DFT results

Within r2SCAN, ZrSnO4 (Cmmm) (element: O) is found to have an average screening-induced shift of the oxygen 1s level of 1.61 eV. Within r2SCAN, CuV2O6 (P-1) (element: O) is found to have an average screening-induced shift of the oxygen 1s level of 0.90 eV.